DFT-r2SCAN run on Co substituting for Rh at the Σ5 (310)[001] symmetric tilt grain boundary in CsCl-type RhAl, substituting on the most open Rh site, one solute atom per 0.84 nm² (remark: not checked against measurements) finished: solute segregation energy, referenced to a substitutional site in bulk RhAl (negative values favour segregation) = 0.34 eV